Computed values

r2SCAN with a full core hole gives the O atom (of those within 4 Å) whose 1s level changes most at an O vacancy (charge 0) in a-InGaZnO (In:Ga:Zn = 2:1:2) (remark: such values missed their lab check; a learned potential made the glass; some sites may ionize in a larger cell; some sites include a lasting rearrangement of the glass) a spectral center of mass of the oxygen K-edge XAS within 528–548 eV, after 1 eV broadening and alignment to the measured ZnO peak, mean over the 5 oxygen sites whose bonded neighbors are 2 indium, 1 gallium and 1 zinc of 538.33 eV, an O K-edge XAS centroid (528–548 eV, 1 eV broadening, calibrated to the measured ZnO peak), averaged over the 3 sites bonded to 1 In and 2 Ga of 538.73 eV, an avg. O K-edge XAS ΔE_onset (27 sites, ref. same atom without defect) of -0.25 eV and a defect-induced shift of the O K-edge XAS onset for the same atom (lowest of 27 sites) of -1.26 eV.
r2SCAN with a full core hole gives a random O atom in a-InGaZnO (In:Ga:Zn = 3:1:1) (defect-free) (remark: such values missed their lab check; a learned potential made the glass) an O K-edge XAS centroid (528–548 eV, 1 eV broadening, calibrated to the measured ZnO peak, averaged over the 9 O sites bonded to 3 In) of 538.28 eV, an O K-edge XAS centroid (528–548 eV, 1 eV broadening, calibrated to the measured ZnO peak), averaged over the 9 sites bonded to 3 In and 1 Ga of 538.46 eV, an O K-edge XAS centroid (528–548 eV, 1 eV broadening, calibrated to the measured ZnO peak), averaged over the 5 sites bonded to 3 In and 1 Zn of 538.23 eV and an O K-edge XAS centroid (528–548 eV, 1 eV broadening, calibrated to the measured ZnO peak, averaged over the 6 O sites bonded to 4 In) of 538.21 eV.
r2SCAN with half a core hole gives the O atom (of those within 4 Å) whose 1s level changes most at an O vacancy (charge 0) in amorphous Ga-Zn oxide (Ga:Zn = 5:1) (remark: such values missed their lab check; a learned potential made the glass; some sites include a lasting rearrangement of the glass) an O K-edge XAS centroid (528–548 eV, 1 eV broadening, calibrated to the measured ZnO peak, averaged over the 3 O sites bonded to 2 Ga) of 538.78 eV, an O K-edge XAS centroid (528–548 eV, 1 eV broadening, calibrated to the measured ZnO peak), averaged over the 14 sites bonded to 2 Ga and 1 Zn of 539.10 eV, an O K-edge XAS centroid (528–548 eV, 1 eV broadening, calibrated to the measured ZnO peak, averaged over the 7 O sites bonded to 3 Ga) of 539.17 eV, an O K-edge XAS centroid (528–548 eV, 1 eV broadening, calibrated to the measured ZnO peak), averaged over the 3 sites bonded to 3 Ga and 1 Zn of 539.24 eV, an avg. O K-edge XAS ΔE_onset (32 sites, ref. same atom without defect) of -0.47 eV and a defect-induced shift of the O K-edge XAS onset for the same atom (lowest of 32 sites) of -1.32 eV.